Computed values

At the r²SCAN+D4 level, Hg2Mg2Se3Te (space group P3m1, no. 156) (under biaxial strain of +1% in the (0001) plane) shows a volume of 29.6 Å³/atom. At the HSE06 level, Si6GeCSn4 (space group C2) (+2.4% biaxial strain in the (001) plane) shows a volume of 23.2 Å³/atom.